Simulation summary

[DFT-PBEsol] a 2-atom Nb cluster on bare α-Al2O3(0001), lowest form found, unreacted with the surface (remark: the same calculation in r2SCAN+rVV10 missed its lab check; the program warned about an electronic state): binding energy per atom against free atoms (positive if bound) = 4.49 eV
[r²SCAN+rVV10] layered hexagonal phase of AlN containing magnesium at 16.7% and hafnium at 16.7% of the cation sites, constrained to stay flat, lattice-matched in plane to wurtzite (0001), biaxially strained by 0%, one SQS supercell (Al32Mg8Hf8N48): mean Bader charge of Al = 2.52 e, mean Bader charge of Mg = 1.70 e, mean Bader charge of Hf = 2.31 e, mean Bader charge of N = -2.35 e
[LC-ωPBE-D3(BJ)/SMD//B3LYP-D4 with no outer waters] aqueous conversion of [Hg(C2HO4)(H2O)5]⁺ (octahedral, singlet, ligand bound by 1 carboxyl O, protonated at carboxyl O) to [Hg(C2HO4)(H2O)3]⁺ (trigonal bipyramidal, singlet, ligand bound by 2 carboxyl O, protonated at carboxyl O), balanced by liquid water; ligand, in any protonation state: oxalate (remark: not checked against measurements): standard Gibbs energy change at 25 °C = -9.5 kJ/mol
[r²SCAN on r²SCAN+rVV10 geometries] amorphous phase of As2Se3, one Ar atom, most stable site in a single supercell, center 2.79 Å from the nearest unperturbed host atom, shortest guest–host distance d(Ar–Se) = 3.57 Å (remark: not checked against measurements; a learned potential made the glass): solution energy (from the free gas, negative if bound) = 0.05 eV
[DFT-HSE06] Tm-doped polar orthorhombic Hf0.5Zr0.5O2 (Pca2₁) with Tm on 6.25% of cation sites and charge-compensating vacancies on 1.56% of O sites, 0 GPa, Hf15Zr15Tm2O63 quasirandom supercell, single configuration, single domain, 1-axis on the long axis, 3-axis on the polarization vector as defined from cubic fluorite (remark: not checked against measurements): piezoelectric constant d33 = -1.4 pm/V, piezoelectric constant d31 = -3.2 pm/V, piezoelectric constant d32 = -2.1 pm/V, piezoelectric constant d15 = -3.3 pm/V, piezoelectric constant d24 = 6.5 pm/V, piezoelectric constant d33,f of a clamped film (along c) = -2.97 pm/V
[CCSD(T)//ωB97X-D3(BJ)] gaseous AlH2(NiPr2), name: (diisopropylamido)dihydridoaluminium (remark: not checked against measurements): adiabatic ionization energy = 7.70 eV
[DFT-r2SCAN] initially bare amorphous InGaZnO4, then modified (O replaced by 2 F: 3.4 per nm²), recoil ejection of ZnF from the surface, kick along the outward normal to the group ZnF as a whole with ligands that it shared with its neighbours, which has 2 Zn-O, 2 Zn-F and 1 F-Ga bonds to the surface and whose Zn lies 1.20 Å below the highest atom, 1.16 nm² cell at 0 K (remark: a learned potential made the glass): mean length of its Zn-O bonds to the surface (before the kick) = 1.98 Å, mean length of its Zn-F bonds to the surface (before the kick) = 2.07 Å, length of its F-Ga bond to the surface (before the kick) = 1.88 Å, Zn-F bond length within the group (before the kick) = 1.97 Å, total Bader charge of the group (before the kick) = 0.70 e, Bader charge of the kicked Zn (before the kick) = 1.42 e
[r²SCAN+rVV10//rev-vdW-DF2] rearrangement of adsorbed Ta(CH3O)4(NH2) to adsorbed Ta(CH3OH)(CH3O)3(NH) on the N-terminated (10-11) surface of ε-TaN (remark: this method puts whole depositions too far uphill; a bond is so stretched that an adsorbate may be little more than its pieces): reaction energy (each species adsorbed separately) = 0.60 eV
[DFT-r2SCAN] amorphous oxide with a metal composition of In:Ga:Zn = 2:1:1, Zn atom (bonded to 4 O; 2.65 Å from the defect) at an O vacancy with one H 3.1 Å away (charge -1; as H on metal; the missing O was bonded to 1 Ga and 2 Zn; the metals nearest to the vacant site are Zn at 1.6 Å, Ga at 1.6 Å, Zn at 2.2 Å, Zn at 2.6 Å and In at 3.3 Å) (remark: not checked against measurements; a learned potential made the glass; the structure isn't a minimum in HSE06; it may ionize in a larger cell; metals trap two of the electrons, and in HSE06 such forms are almost never as stable as charge +1; without the cell's charged background, about 0.2 eV higher per unit of positive charge; with the core hole its sign may differ): initial-state Zn 1s binding-energy shift (relative to its element's mean in the defect-free film) = -0.10 eV, initial-state Zn 1s binding-energy shift (relative to the same atom without the defect) = 0.20 eV
[DFT-r2SCAN] a-GaZnO (Ga:Zn = 1:5), O atom (bonded to 2 Ga and 2 Zn; to 2 Ga and 1 Zn without the defect; 3.54 Å from the defect) at interstitial H (charge -1; as a hydroxyl; nearest metals Zn at 2.4 Å, Zn at 2.6 Å, Zn at 2.7 Å, Zn at 2.7 Å and Zn at 2.7 Å) (remark: such values missed their lab check; a learned potential made the glass; metals trap two of the electrons, and in HSE06 such forms are almost never as stable as charge +1; includes a lasting rearrangement of the glass): quadrupole coupling C_Q of ¹⁷O = 3.44 MHz, field-gradient asymmetry η = 0.38
[RPBE] single Ag adatom at a close-packed step of Pt(100) (remark: the same calculation in r2SCAN+rVV10 missed its lab check on barriers): hopping barrier on the upper terrace = 0.412 eV, hopping barrier along the step's foot = 0.264 eV, barrier for descending the step by a hop, from its upper edge = 0.447 eV, Ehrlich-Schwoebel barrier by a hop (descent saddle less terrace saddle) = 0.039 eV
[r²SCAN on r²SCAN+rVV10 geometries] HfS2 in space group P-3m1 doped to 3.1×10²⁰ cm⁻³ with As on the S sublattice (1.04% of sites), layered bulk, neutral dopants in a periodic supercell, undoped r2SCAN+rVV10 lattice parameters, without SOC (remark: not checked against measurements): computed band gap of the undoped host = 1.388 eV, computed gap between the doped cell's filled and empty bands (at the sampled k-points) = 0.367 eV